Computed values

## Sr2Zn3O5 [Immm], (010) surface, 8.4 Å film
HSE06 results
calculated Eg (direct): 3.072 eV

## In2SeS [Pmn21]
PBEsol results
remark: doubtful: it relaxed to a cell whose proportions differ from the given one's by over 8%
calculated Eg (direct): 1.233 eV